compound  symmetry  theory  result
Ba1 Cd1 P2 Yb1  No. 36  r2SCAN+rVV10  interband part of Im ε(ω) at a photon energy of 0.5 eV 11; interband part of Im ε(ω) at a photon energy of 0.75 eV 8.5; interband part of Im ε(ω) at a photon energy of 1 eV 5.0; interband part of Im ε(ω) at a photon energy of 1.25 eV 4.0; interband part of Im ε(ω) at a photon energy of 1.5 eV 2.6; interband part of Im ε(ω) at a photon energy of 2 eV 3.3
Al8 Sc1 Zr3  No. 156  r2SCAN  interband part of Im ε(ω) at a photon energy of 3 eV 19; interband part of Im ε(ω) at a photon energy of 5 eV 11
N1 O1 Zr6  No. 155  r2SCAN  interband part of Im ε(ω) at a photon energy of 3 eV 14; interband part of Im ε(ω) at a photon energy of 5 eV 7.9
Al1 Hf1 Ni4  No. 216  r2SCAN  interband part of Im ε(ω) at a photon energy of 3 eV 18; interband part of Im ε(ω) at a photon energy of 5 eV 12
Cu1 Pt4 Sb3 Y2  No. 115  r2SCAN  interband part of Im ε(ω) at a photon energy of 3 eV 12; interband part of Im ε(ω) at a photon energy of 5 eV 7.4
RhIr2  P-3m1  r2SCAN  interband part of Im ε(ω) at a photon energy of 0.5 eV 119; interband part of Im ε(ω) at a photon energy of 0.75 eV 76; interband part of Im ε(ω) at a photon energy of 1 eV 51; interband part of Im ε(ω) at a photon energy of 1.25 eV 42; interband part of Im ε(ω) at a photon energy of 1.5 eV 40; interband part of Im ε(ω) at a photon energy of 2 eV 36
Ag1 Al1 Sc1  No. 187  r2SCAN  interband part of Im ε(ω) at a photon energy of 3 eV 9.4; interband part of Im ε(ω) at a photon energy of 5 eV 10
Bi1 Sb2 Sn2  No. 166  r2SCAN+rVV10  interband part of Im ε(ω) at a photon energy of 3 eV 3.0; interband part of Im ε(ω) at a photon energy of 5 eV 1.6
Ag1 Pt1 Sr2  No. 123  r2SCAN  interband part of Im ε(ω) at a photon energy of 0.5 eV 7.0; interband part of Im ε(ω) at a photon energy of 0.75 eV 2.5; interband part of Im ε(ω) at a photon energy of 1 eV 3.1; interband part of Im ε(ω) at a photon energy of 1.25 eV 5.4; interband part of Im ε(ω) at a photon energy of 1.5 eV 13; interband part of Im ε(ω) at a photon energy of 2 eV 17
Cu3 Sc1 Zn9  No. 12  r2SCAN  interband part of Im ε(ω) at a photon energy of 0.5 eV 125; interband part of Im ε(ω) at a photon energy of 0.75 eV 71; interband part of Im ε(ω) at a photon energy of 1 eV 38; interband part of Im ε(ω) at a photon energy of 1.25 eV 28; interband part of Im ε(ω) at a photon energy of 1.5 eV 25; interband part of Im ε(ω) at a photon energy of 2 eV 15
Ca3 Se8 Y5  No. 166  r2SCAN  interband part of Im ε(ω) at a photon energy of 0.5 eV 25; interband part of Im ε(ω) at a photon energy of 0.75 eV 15; interband part of Im ε(ω) at a photon energy of 1 eV 5.1; interband part of Im ε(ω) at a photon energy of 1.25 eV 2.2; interband part of Im ε(ω) at a photon energy of 1.5 eV 1.4; interband part of Im ε(ω) at a photon energy of 2 eV 1.3
La2 Ni1 Si2  No. 12  r2SCAN  interband part of Im ε(ω) at a photon energy of 3 eV 13; interband part of Im ε(ω) at a photon energy of 5 eV 9.3